crystal  system  method  remark  result
alpha-quartz SiO2  substitutional N on the O site (N_O), charge +1, spin 1, about C1 symmetry  DD-PBE0 on HSE06 geometries  HSE06, which gave the structure, may spread the hole too far  net spin on all the N atoms 1.82 electrons; net spin on all the O atoms 0.18 electrons; net spin on all the Si atoms -0.01 electrons
polar orthorhombic (Pca21) Hf0.5Zr0.5O2 with Sc on 18.8% of the cation sites and compensating vacancies on 4.69% of the O sites  stress-free, one quasi-random Hf13Zr13Sc6O61 cell, single domain, axis 1 the long one and 3 along the polarization as counted from fluorite  r2SCAN+rVV10  not checked against measurements; the polar phase is strongly distorted; a more distorted form of the stress-free polar phase is lower  piezoelectric constant e31 0.97 C/m²; piezoelectric constant e32 -0.73 C/m²; piezoelectric constant e15 0.34 C/m²; piezoelectric constant e24 0.92 C/m²
a free-standing (101) film of 8 cation layers cut from polar orthorhombic (Pca21) ZrO2  polar axis c, at +3% biaxial strain, bare  r2SCAN+rVV10  not checked against measurements; it may have no barrier to the lower form; only metastable  effective coordination number in cation layer 7 (counted from the polarization's positive face) 5.5; effective coordination number in cation layer 8 (counted from the polarization's positive face) 4.7
pristine (-111) facet of m-HfO2  surface Hf atom (bonded to 7 O, and to O of the adsorbate; 1.5 Å below the adsorbate-free surface's top heavy atom) beside reacted H2O2 (split into HO2 (on Hf) and H (on O)), coverage 0.76 per nm²  r2SCAN ΔSCF on r2SCAN+rVV10 geometries  its lab check passed, but had no case like this; other products may be lower; less sure for a transition metal in a compound  core-level Hf 4f7/2 binding-energy shift (relative to the substrate's own line) 0.17 eV; initial-state part of the Hf 4f7/2 shift (relative to the substrate's own line) 0.08 eV; final-state (screening) part of the Hf 4f7/2 shift (relative to the substrate's own line) 0.09 eV
a-InGaZnO4  O atom (neighbours Ga at 1.91 Å (which has 4 O), Zn at 2.10 Å (4 O), In at 2.17 Å (4 O), Zn at 2.19 Å (4 O); 2.59 Å from the defect) at interstitial H (charge 0; as H on metal; nearest metals Zn at 1.8 Å, Zn at 2.7 Å, Ga at 3.0 Å, Ga at 3.3 Å and Ga at 3.3 Å)  HSE06 on r2SCAN geometries  a learned potential made the glass; this form is never the stable one in HSE06  isotropic ¹⁷O hyperfine coupling -29.0 MHz; principal ¹⁷O hyperfine value (smallest in size) -18.6 MHz; principal ¹⁷O hyperfine value (middle in size) -18.7 MHz; principal ¹⁷O hyperfine value (largest in size) -49.8 MHz
surface reaction *HCl → *Cl + *H on the Rh(111) surface already carrying 4.0 chlorine atoms per nm²  1.01 nm² cell  optB88-vdW//rev-vdW-DF2  the same calculation in rev-vdW-DF2 missed its lab check on clean surfaces' barriers; any barrier to entering the layer is left out; the saddle is mainly another motion than the bond's breaking  energy of the transition state relative to the gas-phase reactant -0.30 eV
reaction Ti(N(CH3)2)2(HCl)NCl* → Ti(N(CH3)2)2NCl* + HCl* on N/Ti-terminated TiN(100)  -  harmonic transition-state theory on rev-vdW-DF2  this method missed its lab check on barriers; the barrier may be far too high, as the path may not begin at the reactant's lowest pose; a reactant or product has no intact minimum  log10 of the forward rate constant in s⁻¹ (200 °C) 5.4; log10 of the forward rate constant in s⁻¹ (300 °C) 6.9; log10 of the forward rate constant in s⁻¹ (400 °C) 8.0
normal Hf-O bond near the interface of a-HfO2 on a-In2O3  1.5 Å into the amorphous HfO2 from interface 2, total charge 0, reaction: Hf-O + H2O → Hf-OH + H-O  RPBE  one path at one site in one model; the bonds that change differ from those named; not checked against measurements  energy of the initial state relative to the neutral site alone and H2O in the gas 0.86 eV; energy of the transition state relative to the neutral site alone and H2O in the gas 1.41 eV; energy of the final state relative to the neutral site alone and H2O in the gas 1.00 eV